DFT results

compound  case  theory  remark  result
amorphous In-Ga-Zn oxide (In:Ga:Zn = 10:1:1)  O atom (bonded to 3 In; to 4 In without the defect; 3.95 Å from the defect) at interstitial H (charge +1; as a hydroxyl; nearest metals In at 2.6 Å, In at 2.6 Å, In at 3.0 Å, In at 3.1 Å and In at 3.2 Å)  r2SCAN  such values missed their lab check; a learned potential made the glass; includes a lasting rearrangement of the glass  ¹⁷O NMR quadrupolar coupling parameter C_Q 3.04 MHz; EFG asymmetry parameter η 0.72
a-InZnO (In:Zn = 5:1)  O atom (bonded to 3 In and 1 Zn; 2.85 Å from the defect) at an O vacancy holding two H (charge 0; as two H on metals; the missing O was bonded to 4 In and 1 Zn; nearest metals Zn at 1.7 Å, In at 2.4 Å, In at 2.6 Å, In at 2.7 Å and In at 2.7 Å)  HSE06 on r2SCAN geometries  such values missed their lab check; a learned potential made the glass; the sign means little, as η is near 1  ¹⁷O NMR quadrupolar coupling parameter C_Q 2.29 MHz